Relaxed structures from a DFT study of interstitial N at the C core of the basal 90° Shockley partial in SiC (P63mc)

They can include metastable forms and reference structures, such as a clean host or a free molecule. Learned potentials proposed many of the starting structures, and made any amorphous part.

The defect in the dipole's cell (C448NSi448, charge -1), relaxed in r2SCAN:
897
Lattice="19.5304 -20.1947 -1.4829 17.7455 20.1947 1.5496 0 0 12.3107" pbc="T T T"
C 6.997 -2.961 -0.055
Si 5.303 -2.251 -0.058
C 19.091 -17.973 -0.02
Si 20.889 -17.347 -0.013
C 20.976 -15.452 0.004
C 15.685 -15.427 -0.01
Si 17.459 -14.804 -0.002
Si 22.769 -14.826 0.014
C 17.498 -12.912 0.016
C 22.811 -12.92 0.031
Si 15.735 -12.279 0.014
Si 21.04 -12.288 0.026
C 10.429 -10.41 0.021
C 15.738 -10.402 0.03
C 21.053 -10.393 0.04
Si 13.965 -9.781 0.029
Si 19.274 -9.764 0.038
C 8.652 -7.937 0.007
C 13.95 -7.908 0.046
Si 10.422 -7.331 0.028
C 10.415 -5.481 0.044
C 31.812 -5.32 0.028
Si 6.937 -4.827 -0.022
Si 28.182 -4.577 0.034
C 33.732 -2.814 -0.001
C 28.172 -2.602 -0.001
Si 31.965 -2.152 -0.02
Si 26.383 -12.312 0.052
C 26.398 -10.394 0.054
Si 24.619 -9.747 0.05
C 19.258 -7.869 0.053
C 24.619 -7.83 0.062
C 29.973 -7.827 0.05
Si 15.707 -7.272 0.055
Si 21.028 -7.234 0.06
Si 26.402 -7.178 0.064
C 15.667 -5.398 0.077
C 20.979 -5.343 0.078
C 26.388 -5.257 0.076
Si 12.143 -4.802 0.065
Si 17.408 -4.738 0.077
Si 22.746 -4.694 0.087
C 12.099 -2.923 0.09
C 17.306 -2.846 0.097
C 22.634 -2.8 0.115
Si 10.337 -2.274 0.081
Si 15.509 -2.241 0.093
Si 20.808 -2.19 0.105
Si 26.232 -2.075 0.126
C 15.275 -0.353 0.107
C 20.592 -0.306 0.123
Si 13.43 0.241 0.126
Si 18.785 0.318 0.106
Si 24.054 0.371 0.185
C 25.847 -0.219 0.293
C 9.628 -0.504 0.54
C 8.164 -0.547 1.228
C 29.618 -0.195 1.302
Si 31.407 0.385 1.427
Si 18.236 -17.335 1.519
C 18.322 -15.443 1.536
Si 14.829 -14.778 1.531
Si 20.104 -14.813 1.544
C 14.854 -12.896 1.55
Si 13.089 -12.27 1.55
Si 7.773 -7.329 1.541
C 7.786 -5.474 1.529
C 4.417 -2.878 1.486
C 30.998 -2.761 1.532
Si 7.87 -2.386 1.481
Si 2.694 -2.215 1.482
Si 34.664 -2.188 1.534
Si 29.209 -2.052 1.499
C 2.865 -0.318 1.464
C 34.868 -0.294 1.498
Si 4.667 0.299 1.451
Si 36.669 0.33 1.518
C 4.894 2.192 1.479
C 31.581 2.274 1.5
Si 6.734 2.789 1.496
Si 33.355 2.88 1.517
Si 28.164 3.023 1.523
C 6.797 4.694 1.522
C 28.177 4.871 1.539
Si 29.946 5.453 1.539
C 12.205 9.772 1.546
Si 10.429 10.435 1.541
Si 15.774 10.401 1.547
C 15.799 12.305 1.53
C 21.102 12.287 1.539
Si 17.584 12.929 1.53
Si 22.876 12.899 1.542
Si 12.242 12.971 1.527
C 17.642 14.822 1.513
C 22.909 14.773 1.525
Si 14.098 15.482 1.507
Si 19.434 15.452 1.513
C 19.545 17.349 1.49
Si 17.802 17.993 1.485
C 23.642 -15.464 1.555
C 20.149 -12.915 1.561
C 25.481 -12.937 1.587
Si 18.382 -12.286 1.559
Si 23.708 -12.293 1.576
C 13.087 -10.405 1.564
C 18.391 -10.399 1.573
C 23.725 -10.387 1.585
Si 11.313 -9.796 1.56
Si 16.617 -9.771 1.573
Si 21.943 -9.756 1.583
Si 27.291 -9.747 1.595
C 11.303 -7.934 1.567
C 16.598 -7.886 1.59
C 21.933 -7.852 1.596
C 27.298 -7.818 1.6
Si 13.058 -7.293 1.581
Si 18.36 -7.249 1.594
Si 23.711 -7.21 1.603
Si 29.081 -7.172 1.588
C 13.026 -5.423 1.601
C 18.31 -5.362 1.612
C 23.673 -5.311 1.62
C 29.095 -5.237 1.575
Si 9.552 -4.873 1.585
Si 14.76 -4.759 1.607
Si 20.066 -4.717 1.62
Si 30.925 -4.662 1.564
Si 25.452 -4.646 1.626
C 9.57 -3.042 1.623
C 14.664 -2.866 1.629
C 19.952 -2.824 1.64
Si 12.867 -2.269 1.637
Si 18.144 -2.206 1.634
C 17.935 -0.321 1.642
Si 16.114 0.297 1.639
C 10.485 2.112 1.64
C 15.931 2.191 1.613
C 21.254 2.23 1.63
C 26.429 2.392 1.633
Si 12.283 2.758 1.615
Si 17.695 2.831 1.614
Si 22.989 2.88 1.635
C 12.228 4.665 1.585
C 17.61 4.721 1.595
C 22.922 4.764 1.603
Si 8.609 5.295 1.568
Si 14.01 5.32 1.586
Si 19.375 5.363 1.596
Si 24.663 5.437 1.592
C 8.628 7.227 1.557
C 13.988 7.231 1.57
C 19.338 7.257 1.577
C 24.643 7.307 1.575
C 29.952 7.321 1.558
Si 12.199 7.855 1.56
Si 17.555 7.874 1.571
Si 22.87 7.901 1.576
Si 28.179 7.928 1.56
C 17.549 9.767 1.554
C 22.859 9.774 1.562
Si 21.091 10.402 1.556
Si 26.4 10.395 1.565
C 25.36 -2.746 1.662
Si 23.498 -2.157 1.658
C 12.54 -0.387 1.685
C 23.231 -0.278 1.709
Si 21.432 0.339 1.664
Si 10.643 0.213 1.855
Si 26.626 0.547 1.875
Si 7.441 0.208 2.826
Si 28.831 0.55 2.804
C 5.574 -0.355 2.938
C 7.003 -2.981 3.031
Si 5.324 -2.252 3.011
C 32.23 -0.265 2.981
Si 2.038 0.322 3.003
Si 34.027 0.347 3.031
C 7.659 2.115 3.01
C 2.218 2.215 3.012
C 29.005 2.396 3.041
Si 4.032 2.833 3.017
Si 30.763 2.944 3.046
C 14.974 14.837 3.05
Si 16.777 15.462 3.049
C 16.888 17.36 3.029
C 19.088 -17.971 3.059
Si 20.885 -17.344 3.067
C 15.684 -15.426 3.067
C 20.973 -15.449 3.083
Si 17.458 -14.803 3.076
Si 22.766 -14.823 3.093
C 17.497 -12.911 3.094
C 22.809 -12.918 3.11
Si 15.734 -12.279 3.092
Si 21.038 -12.287 3.104
Si 26.385 -12.311 3.129
C 10.429 -10.41 3.097
C 15.737 -10.401 3.107
C 21.053 -10.392 3.118
C 26.399 -10.393 3.131
Si 13.964 -9.779 3.105
Si 19.274 -9.764 3.116
Si 24.62 -9.747 3.128
C 8.651 -7.941 3.085
C 13.947 -7.903 3.118
C 19.259 -7.869 3.13
C 24.619 -7.83 3.139
C 29.974 -7.825 3.128
Si 10.423 -7.34 3.107
Si 15.703 -7.263 3.126
Si 21.029 -7.234 3.137
Si 26.402 -7.178 3.142
C 10.416 -5.493 3.125
C 15.657 -5.381 3.143
C 31.812 -5.319 3.106
Si 6.938 -4.845 3.061
Si 12.145 -4.812 3.144
Si 28.183 -4.577 3.112
C 33.731 -2.815 3.078
C 28.172 -2.602 3.077
Si 31.965 -2.152 3.058
C 34.197 2.237 3.055
Si 9.53 2.696 3.144
C 9.515 4.634 3.119
C 14.933 4.704 3.129
C 20.276 4.739 3.139
C 25.545 4.836 3.132
C 30.809 4.816 3.073
Si 5.917 5.342 3.057
Si 11.313 5.291 3.119
Si 16.706 5.348 3.13
Si 22.03 5.385 3.138
Si 27.299 5.471 3.089
C 11.306 7.218 3.102
C 16.67 7.248 3.113
C 21.996 7.271 3.118
C 27.294 7.331 3.097
Si 9.527 7.866 3.093
Si 14.882 7.866 3.105
Si 20.219 7.885 3.113
Si 25.52 7.921 3.11
C 9.536 9.79 3.082
C 14.881 9.768 3.089
C 20.208 9.768 3.097
C 25.513 9.781 3.105
Si 13.104 10.411 3.083
Si 18.438 10.402 3.09
Si 23.741 10.396 3.099
C 13.126 12.325 3.069
C 18.457 12.297 3.073
C 23.744 12.269 3.085
Si 14.92 12.94 3.066
Si 20.235 12.92 3.074
C 20.286 14.807 3.058
Si 22.068 15.424 3.06
C 20.981 -5.342 3.154
C 26.388 -5.256 3.154
Si 17.403 -4.732 3.15
Si 22.747 -4.694 3.164
C 12.09 -2.929 3.18
C 17.293 -2.84 3.168
C 22.635 -2.8 3.191
Si 10.318 -2.39 3.207
Si 15.492 -2.225 3.167
Si 20.81 -2.188 3.18
Si 26.232 -2.075 3.204
C 15.259 -0.34 3.179
C 20.594 -0.304 3.195
Si 13.414 0.27 3.204
Si 18.789 0.321 3.174
C 13.24 2.166 3.159
C 18.61 2.213 3.156
C 23.869 2.262 3.181
Si 15.015 2.809 3.151
Si 20.359 2.852 3.162
Si 25.569 2.975 3.169
Si 24.055 0.371 3.262
C 25.848 -0.219 3.371
C 9.889 -0.558 3.537
C 8.298 -0.545 4.246
C 29.617 -0.195 4.38
Si 7.897 -2.381 4.547
C 2.913 -0.317 4.527
Si 4.746 0.295 4.499
Si 31.406 0.385 4.505
C 4.923 2.189 4.544
C 17.979 19.89 4.548
Si 18.234 -17.333 4.597
C 23.646 -15.466 4.626
C 18.321 -15.442 4.614
Si 14.829 -14.778 4.609
Si 20.103 -14.812 4.622
C 14.855 -12.897 4.627
C 20.148 -12.913 4.639
Si 13.09 -12.271 4.626
Si 18.381 -12.285 4.636
C 13.088 -10.407 4.64
Si 11.314 -9.8 4.638
Si 16.616 -9.769 4.648
C 11.306 -7.941 4.646
Si 7.772 -7.339 4.622
C 7.786 -5.486 4.611
Si 30.925 -4.662 4.642
C 4.432 -2.872 4.56
C 30.997 -2.761 4.61
Si 2.708 -2.213 4.556
Si 34.663 -2.188 4.613
Si 29.209 -2.052 4.577
C 34.865 -0.294 4.578
Si 36.665 0.332 4.598
C 31.58 2.274 4.578
Si 6.77 2.771 4.554
Si 33.354 2.88 4.595
Si 28.164 3.023 4.601
C 6.81 4.684 4.591
C 28.176 4.871 4.617
Si 8.62 5.291 4.641
Si 29.946 5.452 4.616
C 8.631 7.225 4.632
C 13.991 7.237 4.647
C 29.952 7.321 4.635
Si 12.202 7.861 4.639
Si 17.558 7.877 4.649
Si 28.179 7.928 4.637
C 12.206 9.776 4.624
C 17.55 9.769 4.632
C 22.858 9.772 4.64
Si 10.43 10.438 4.619
Si 15.775 10.404 4.625
Si 21.09 10.4 4.634
Si 26.399 10.392 4.642
C 15.799 12.306 4.609
C 21.101 12.285 4.617
Si 17.584 12.929 4.609
Si 22.874 12.893 4.62
Si 12.242 12.972 4.605
C 17.642 14.821 4.592
C 22.909 14.766 4.604
Si 14.098 15.482 4.585
Si 19.433 15.451 4.593
C 19.542 17.347 4.574
Si 17.8 17.993 4.567
C 25.482 -12.94 4.661
Si 23.709 -12.293 4.652
C 18.39 -10.398 4.65
C 23.725 -10.388 4.663
Si 21.944 -9.756 4.66
Si 27.292 -9.746 4.672
C 16.597 -7.882 4.661
C 21.934 -7.853 4.674
C 27.298 -7.817 4.677
Si 13.06 -7.298 4.657
Si 18.359 -7.248 4.669
Si 23.711 -7.21 4.68
Si 29.081 -7.172 4.666
C 13.031 -5.427 4.676
C 18.31 -5.361 4.684
C 23.674 -5.311 4.697
C 29.094 -5.237 4.653
Si 9.552 -4.904 4.672
Si 14.764 -4.757 4.685
Si 20.066 -4.717 4.694
Si 25.452 -4.646 4.703
C 9.57 -3.076 4.731
C 14.671 -2.866 4.706
C 19.954 -2.825 4.713
C 25.36 -2.746 4.739
Si 12.883 -2.262 4.722
Si 18.147 -2.206 4.703
Si 23.499 -2.156 4.735
C 17.95 -0.32 4.707
Si 16.139 0.304 4.7
Si 21.431 0.339 4.74
C 10.512 2.093 4.718
C 15.948 2.199 4.69
C 21.252 2.23 4.707
C 26.429 2.392 4.711
Si 12.307 2.766 4.696
Si 17.706 2.835 4.692
Si 22.988 2.88 4.713
C 12.236 4.672 4.664
C 17.617 4.725 4.673
C 22.921 4.764 4.681
Si 14.019 5.327 4.664
Si 19.38 5.365 4.674
Si 24.663 5.437 4.669
C 19.34 7.259 4.655
C 24.644 7.307 4.653
Si 22.869 7.9 4.654
C 12.604 -0.377 4.782
C 23.23 -0.278 4.785
Si 10.719 0.192 4.96
Si 26.625 0.547 4.954
Si 7.523 0.211 5.91
Si 28.83 0.55 5.883
C 5.628 -0.353 6.006
C 19.091 -17.971 6.133
Si 20.89 -17.345 6.139
C 15.684 -15.426 6.145
Si 6.947 -4.834 6.14
C 7.026 -2.96 6.107
Si 5.342 -2.245 6.086
Si 31.964 -2.152 6.136
C 32.228 -0.264 6.059
Si 2.058 0.322 6.066
Si 34.024 0.347 6.109
C 7.687 2.114 6.081
C 2.225 2.215 6.082
C 34.195 2.238 6.134
C 29.005 2.396 6.119
Si 4.042 2.829 6.083
Si 30.763 2.944 6.124
Si 5.921 5.337 6.127
C 13.126 12.326 6.147
Si 14.92 12.94 6.145
C 14.974 14.837 6.128
C 20.289 14.808 6.136
Si 22.073 15.427 6.137
Si 16.776 15.462 6.128
C 16.886 17.36 6.108
C 20.975 -15.45 6.158
Si 17.458 -14.803 6.154
Si 22.769 -14.826 6.167
C 17.497 -12.911 6.172
C 22.811 -12.92 6.186
Si 15.735 -12.279 6.169
Si 21.039 -12.288 6.182
Si 26.385 -12.311 6.204
C 10.43 -10.411 6.176
C 15.738 -10.403 6.183
C 21.053 -10.393 6.195
C 26.398 -10.393 6.208
Si 13.966 -9.782 6.181
Si 19.275 -9.764 6.193
Si 24.62 -9.747 6.206
C 8.652 -7.943 6.166
C 13.95 -7.909 6.192
C 19.258 -7.869 6.206
C 24.619 -7.83 6.217
C 29.973 -7.826 6.206
Si 10.427 -7.351 6.187
Si 15.705 -7.267 6.201
Si 21.029 -7.234 6.214
Si 26.402 -7.178 6.219
C 10.424 -5.507 6.206
C 15.664 -5.386 6.216
C 20.98 -5.343 6.23
C 26.388 -5.257 6.232
C 31.812 -5.32 6.184
Si 12.154 -4.823 6.221
Si 17.41 -4.735 6.225
Si 22.747 -4.694 6.241
Si 28.182 -4.577 6.19
C 17.31 -2.844 6.24
C 33.73 -2.815 6.155
C 28.172 -2.602 6.155
Si 15.519 -2.227 6.238
C 15.33 -0.34 6.239
Si 18.793 0.32 6.25
C 13.267 2.172 6.233
C 18.61 2.213 6.237
Si 9.559 2.698 6.219
Si 15.031 2.817 6.229
Si 20.359 2.852 6.242
Si 25.569 2.974 6.247
C 9.525 4.635 6.191
C 14.941 4.71 6.208
C 20.277 4.739 6.219
C 25.545 4.836 6.21
C 30.809 4.816 6.151
Si 11.319 5.296 6.197
Si 16.711 5.352 6.208
Si 22.031 5.385 6.216
Si 27.299 5.471 6.166
C 11.308 7.221 6.18
C 16.672 7.251 6.191
C 21.997 7.271 6.196
C 27.295 7.331 6.175
Si 9.528 7.868 6.169
Si 14.884 7.869 6.184
Si 20.22 7.885 6.193
Si 25.52 7.92 6.188
C 9.537 9.791 6.159
C 14.882 9.769 6.167
C 20.208 9.769 6.176
C 25.513 9.78 6.183
Si 13.104 10.412 6.162
Si 18.438 10.402 6.169
Si 23.74 10.394 6.178
C 18.458 12.298 6.151
C 23.743 12.266 6.163
Si 20.236 12.92 6.152
C 12.11 -2.942 6.254
C 22.636 -2.801 6.268
Si 10.347 -2.399 6.296
Si 20.811 -2.189 6.255
Si 26.231 -2.075 6.282
C 20.596 -0.305 6.271
Si 13.522 0.277 6.254
Si 24.053 0.371 6.34
C 23.868 2.262 6.259
C 25.846 -0.22 6.449
C 9.965 -0.559 6.619
C 8.363 -0.533 7.362
C 29.616 -0.195 7.458
C 4.437 -2.868 7.63
Si 7.926 -2.365 7.633
Si 2.712 -2.211 7.628
C 2.918 -0.315 7.593
Si 4.754 0.296 7.561
Si 31.405 0.385 7.583
C 4.923 2.189 7.611
Si 6.766 2.77 7.619
C 19.547 17.349 7.647
Si 17.805 17.994 7.641
C 17.991 19.89 7.617
Si 18.237 -17.335 7.673
C 23.647 -15.469 7.702
C 18.322 -15.443 7.691
Si 14.829 -14.778 7.687
Si 20.105 -14.814 7.699
C 14.855 -12.896 7.705
C 20.149 -12.915 7.717
C 25.484 -12.942 7.737
Si 13.09 -12.271 7.705
Si 18.382 -12.287 7.714
Si 23.71 -12.295 7.729
C 13.089 -10.407 7.718
C 18.391 -10.399 7.728
C 23.725 -10.389 7.74
Si 11.315 -9.801 7.718
Si 16.617 -9.772 7.725
Si 21.944 -9.757 7.738
Si 27.291 -9.748 7.75
C 11.307 -7.941 7.729
C 16.598 -7.887 7.737
Si 7.772 -7.333 7.701
Si 13.065 -7.307 7.733
Si 18.36 -7.25 7.746
Si 29.081 -7.173 7.744
C 7.787 -5.478 7.691
C 13.044 -5.445 7.747
C 29.094 -5.237 7.731
Si 9.558 -4.911 7.748
Si 30.924 -4.662 7.72
C 30.997 -2.761 7.687
Si 34.664 -2.188 7.688
Si 29.208 -2.052 7.655
C 34.868 -0.294 7.652
Si 36.67 0.332 7.669
C 31.58 2.274 7.656
Si 33.353 2.881 7.673
Si 28.164 3.023 7.679
C 6.81 4.683 7.66
C 12.244 4.679 7.74
C 28.176 4.871 7.694
Si 8.617 5.297 7.709
Si 14.021 5.329 7.742
Si 24.663 5.436 7.747
Si 29.946 5.453 7.694
C 8.63 7.228 7.704
C 13.992 7.237 7.724
C 19.339 7.258 7.734
C 24.644 7.306 7.731
C 29.953 7.321 7.713
Si 12.202 7.858 7.718
Si 17.557 7.876 7.729
Si 22.87 7.9 7.733
Si 28.18 7.927 7.715
C 12.206 9.775 7.703
C 17.55 9.768 7.712
C 22.858 9.772 7.719
Si 10.429 10.436 7.697
Si 15.775 10.402 7.705
Si 21.091 10.401 7.712
Si 26.399 10.39 7.722
C 15.8 12.305 7.687
C 21.103 12.287 7.695
Si 17.585 12.929 7.687
Si 22.877 12.897 7.698
Si 12.242 12.971 7.684
C 17.643 14.822 7.67
C 22.916 14.773 7.682
Si 14.098 15.482 7.663
Si 19.435 15.452 7.67
C 21.933 -7.853 7.751
C 27.298 -7.819 7.755
Si 23.711 -7.211 7.758
C 18.313 -5.364 7.761
C 23.673 -5.311 7.775
Si 14.777 -4.769 7.76
Si 20.068 -4.719 7.772
Si 25.451 -4.646 7.781
C 9.584 -3.093 7.796
C 14.706 -2.88 7.776
C 19.96 -2.826 7.791
C 25.359 -2.746 7.817
Si 12.929 -2.281 7.788
Si 18.156 -2.209 7.782
Si 23.497 -2.157 7.813
C 12.762 -0.388 7.782
C 17.964 -0.323 7.789
Si 16.16 0.298 7.782
Si 21.428 0.337 7.82
C 10.542 2.104 7.782
C 15.944 2.193 7.777
C 21.252 2.229 7.787
C 26.429 2.392 7.788
Si 12.319 2.776 7.769
Si 17.703 2.833 7.775
Si 22.988 2.879 7.791
C 17.615 4.723 7.754
C 22.921 4.764 7.76
Si 19.378 5.364 7.754
C 23.228 -0.279 7.864
Si 10.956 0.207 7.949
Si 26.625 0.547 8.031
Si 7.493 0.23 9.042
Si 28.83 0.55 8.961
C 5.597 -0.348 9.078
C 32.23 -0.264 9.136
Si 2.053 0.321 9.134
C 7.659 2.13 9.149
C 19.092 -17.972 9.211
Si 20.891 -17.348 9.216
C 20.977 -15.453 9.236
C 15.685 -15.427 9.223
Si 17.459 -14.804 9.232
Si 22.77 -14.828 9.244
C 17.498 -12.912 9.249
Si 15.736 -12.279 9.247
C 8.653 -7.94 9.243
Si 6.953 -4.81 9.22
C 7.031 -2.925 9.186
C 33.731 -2.814 9.232
C 28.171 -2.602 9.233
Si 5.336 -2.236 9.159
Si 31.965 -2.152 9.213
Si 34.027 0.347 9.185
C 2.226 2.214 9.156
C 34.197 2.237 9.21
C 29.005 2.396 9.197
Si 4.043 2.826 9.156
Si 30.763 2.944 9.202
C 30.809 4.817 9.229
Si 5.923 5.334 9.201
Si 27.299 5.471 9.244
Si 9.527 7.862 9.246
C 9.536 9.788 9.237
C 14.88 9.765 9.247
Si 13.103 10.411 9.24
Si 18.439 10.403 9.247
C 13.126 12.324 9.225
C 18.46 12.299 9.229
C 23.744 12.269 9.241
Si 14.92 12.94 9.223
Si 20.238 12.922 9.23
C 14.974 14.837 9.205
C 20.292 14.81 9.212
Si 22.076 15.433 9.213
Si 16.777 15.463 9.204
C 16.888 17.36 9.182
C 22.812 -12.921 9.263
Si 21.04 -12.289 9.259
Si 26.384 -12.314 9.282
C 10.43 -10.411 9.254
C 15.739 -10.402 9.262
C 21.054 -10.393 9.273
C 26.398 -10.395 9.286
Si 13.965 -9.782 9.261
Si 19.275 -9.765 9.271
Si 24.619 -9.748 9.283
C 13.95 -7.908 9.275
C 19.257 -7.869 9.285
C 24.618 -7.831 9.295
C 29.973 -7.827 9.283
Si 10.426 -7.342 9.27
Si 15.708 -7.275 9.279
Si 21.028 -7.234 9.292
Si 26.402 -7.179 9.297
C 10.427 -5.495 9.291
C 15.671 -5.401 9.292
C 20.98 -5.343 9.309
C 26.388 -5.257 9.31
C 31.812 -5.32 9.261
Si 12.174 -4.843 9.291
Si 17.414 -4.741 9.304
Si 22.747 -4.695 9.32
Si 28.182 -4.577 9.267
C 12.162 -2.993 9.315
C 17.321 -2.85 9.319
C 22.635 -2.801 9.347
Si 10.413 -2.408 9.323
Si 15.532 -2.247 9.321
Si 20.809 -2.19 9.337
C 15.352 -0.356 9.328
Si 13.556 0.249 9.318
Si 18.788 0.317 9.337
C 13.236 2.138 9.319
C 18.609 2.21 9.318
C 23.868 2.262 9.337
Si 9.514 2.706 9.268
Si 15.01 2.804 9.316
Si 20.358 2.85 9.321
Si 25.569 2.974 9.325
C 9.51 4.642 9.252
C 14.929 4.698 9.287
C 20.276 4.737 9.297
C 25.545 4.836 9.287
Si 11.307 5.283 9.272
Si 16.703 5.345 9.289
Si 22.03 5.385 9.295
C 11.306 7.214 9.257
C 16.668 7.245 9.269
C 21.996 7.271 9.275
C 27.295 7.331 9.253
Si 14.879 7.862 9.265
Si 20.219 7.885 9.271
Si 25.52 7.92 9.266
C 20.209 9.77 9.254
C 25.513 9.78 9.262
Si 23.741 10.396 9.256
Si 26.231 -2.075 9.359
C 20.594 -0.307 9.355
Si 24.052 0.371 9.418
C 10.552 -0.595 9.505
C 25.846 -0.22 9.527
C 29.618 -0.195 10.535
Si 4.712 0.293 10.642
C 4.429 -2.867 10.706
Si 7.884 -2.291 10.735
Si 2.703 -2.212 10.703
Si 29.209 -2.052 10.732
C 8.018 -0.409 10.661
C 2.892 -0.317 10.667
C 34.869 -0.294 10.729
Si 36.671 0.331 10.746
Si 31.407 0.385 10.66
C 4.912 2.185 10.693
C 31.581 2.274 10.734
Si 6.753 2.771 10.708
C 6.805 4.683 10.742
C 17.643 14.822 10.746
Si 14.098 15.482 10.74
Si 19.435 15.453 10.745
C 19.547 17.349 10.72
Si 17.804 17.994 10.716
C 17.989 19.89 10.689
Si 18.238 -17.336 10.751
C 23.646 -15.469 10.783
C 18.323 -15.444 10.769
Si 14.83 -14.778 10.764
Si 20.106 -14.815 10.777
C 14.855 -12.896 10.783
C 20.149 -12.916 10.794
C 25.483 -12.94 10.816
Si 13.09 -12.271 10.783
Si 18.382 -12.287 10.792
Si 23.709 -12.295 10.807
C 13.089 -10.406 10.797
C 18.391 -10.4 10.806
C 23.725 -10.389 10.818
Si 11.314 -9.799 10.796
Si 16.617 -9.772 10.805
Si 21.943 -9.756 10.816
Si 27.291 -9.748 10.828
C 11.307 -7.94 10.807
C 16.597 -7.886 10.82
C 21.933 -7.853 10.83
C 27.298 -7.819 10.833
Si 7.776 -7.323 10.775
Si 13.063 -7.302 10.82
Si 18.36 -7.25 10.827
Si 23.711 -7.211 10.836
Si 29.081 -7.173 10.821
C 7.792 -5.465 10.764
C 13.043 -5.437 10.842
C 18.311 -5.365 10.844
C 29.094 -5.237 10.808
Si 9.551 -4.853 10.822
Si 14.792 -4.793 10.841
Si 30.925 -4.662 10.797
C 9.565 -3.005 10.848
C 30.997 -2.761 10.765
Si 34.665 -2.188 10.766
N 11.359 -0.603 10.793
C 12.813 -0.509 10.847
Si 12.216 2.671 10.846
Si 33.355 2.88 10.75
Si 28.164 3.023 10.757
C 12.199 4.618 10.817
C 17.612 4.719 10.831
C 22.922 4.763 10.837
C 28.177 4.871 10.772
Si 8.614 5.288 10.788
Si 13.992 5.297 10.82
Si 19.376 5.363 10.831
Si 24.663 5.437 10.825
Si 29.946 5.453 10.772
C 8.629 7.222 10.784
C 13.979 7.218 10.802
C 19.338 7.256 10.811
C 24.643 7.306 10.809
C 29.953 7.321 10.791
Si 12.197 7.854 10.795
Si 17.555 7.874 10.806
Si 22.87 7.901 10.81
Si 28.179 7.927 10.794
C 12.204 9.772 10.78
C 17.55 9.767 10.788
C 22.859 9.773 10.797
Si 10.429 10.434 10.775
Si 15.775 10.401 10.782
Si 21.092 10.404 10.79
Si 26.4 10.393 10.8
C 15.8 12.305 10.764
C 21.106 12.291 10.773
Si 17.585 12.93 10.764
Si 22.881 12.905 10.775
Si 12.242 12.971 10.761
C 22.921 14.784 10.758
C 23.673 -5.312 10.853
Si 20.066 -4.719 10.852
Si 25.451 -4.646 10.859
C 14.742 -2.931 10.86
C 19.955 -2.826 10.873
C 25.359 -2.746 10.895
Si 12.979 -2.358 10.861
Si 18.149 -2.211 10.867
Si 23.497 -2.157 10.892
C 17.948 -0.325 10.879
C 23.228 -0.279 10.943
Si 16.135 0.294 10.879
Si 21.429 0.337 10.899
C 10.327 2.076 10.855
C 15.938 2.188 10.855
C 21.252 2.229 10.865
C 26.429 2.392 10.866
Si 17.698 2.829 10.852
Si 22.988 2.879 10.869
Si 9.821 0.188 11.048
Si 26.625 0.547 11.108
Si 28.831 0.55 12.038
C 5.445 -0.353 12.216
C 32.231 -0.265 12.213
Si 7.227 0.233 12.165
Si 2.047 0.319 12.221
C 2.223 2.211 12.238
Si 4.037 2.826 12.242
Si 34.028 0.347 12.263
C 7.595 2.127 12.276
C 34.198 2.237 12.288
C 29.005 2.396 12.274
Si 30.764 2.944 12.279
C 30.809 4.817 12.306
Si 5.92 5.336 12.284
Si 27.299 5.471 12.322
C 11.303 7.209 12.334
C 16.665 7.242 12.345
C 27.294 7.331 12.331
Si 9.525 7.86 12.325
Si 14.877 7.859 12.337
Si 20.219 7.885 12.347
Si 25.52 7.922 12.344
C 9.536 9.787 12.315
C 14.879 9.763 12.321
C 20.209 9.769 12.33
C 25.513 9.782 12.339
Si 13.103 10.41 12.316
Si 18.438 10.402 12.324
Si 23.742 10.399 12.333
C 13.126 12.324 12.302
C 18.459 12.298 12.306
C 23.747 12.274 12.318
Si 14.919 12.94 12.299
Si 20.237 12.923 12.307
C 14.974 14.837 12.282
C 20.289 14.81 12.289
Si 22.072 15.433 12.289
Si 16.777 15.463 12.281
C 16.889 17.36 12.259
C 13.208 2.133 12.388
C 18.609 2.211 12.394
C 23.869 2.262 12.414
Si 9.471 2.706 12.382
Si 14.993 2.794 12.379
Si 20.358 2.85 12.398
Si 25.57 2.974 12.402
C 9.496 4.638 12.356
C 14.921 4.691 12.362
C 20.276 4.737 12.374
C 25.545 4.836 12.365
Si 11.3 5.276 12.35
Si 16.698 5.341 12.362
Si 22.03 5.385 12.372
C 21.996 7.271 12.352
C 17.985 19.889 13.771
